Computed values

Sc2CuAl3 (R-3m), (01-12) surface by DFT (r2SCAN) → surface energy 1.60 J/m²
Hf3Au4Sn4(30-1) slab (Cm) by DFT (r2SCAN) (remark: may be polar) → surface energy 1.28 J/m²
BaPbScTaO6 (R3m), (01-15) surface by DFT (r2SCAN) → surface energy 1.18 J/m²
Ni2ThO4(103) slab (P4/nmm) by r²SCAN+U → surface energy 1.11 J/m²
Li3SbSe4 (Pmn21), (010) surface by r²SCAN+rVV10 → surface energy 0.30 J/m²
ZrReN3(132) slab (Cmcm) by DFT (r2SCAN) → surface energy 1.27 J/m²
BiInSe3(11-20) slab (R3m) by DFT (r2SCAN) → surface energy 0.41 J/m²
Zr3As(131) slab (Cmcm) by DFT (r2SCAN) → surface energy 1.79 J/m²
Y2GaSn(20-1) slab (P21/m) by DFT-PBEsol → surface energy 1.18 J/m²
Y3Ni8Ge8(102) slab (I4/mmm), non-spin-polarized by DFT (r2SCAN) → surface energy 1.39 J/m²
Mn3Fe3SiBP(20-21) slab (P-6) by DFT (r2SCAN) → surface energy 2.05 J/m²
ScHf5Pd16Si7 (P4/mmm), (100) surface by DFT (r2SCAN) → surface energy 1.68 J/m²
Ru2ZnSn(110) slab (P4/mmm) by r²SCAN+rVV10 → surface energy 1.81 J/m²
Cd2Zn(01-11) slab (P-3m1) by r²SCAN+rVV10 → surface energy 0.55 J/m²
Co2Ni3Be4Si2(100) slab (Immm) by DFT (r2SCAN) → surface energy 2.25 J/m²
TiNbCoNiSi2 (Pmc21), (011) surface, no spin by DFT (r2SCAN) → surface energy 2.65 J/m²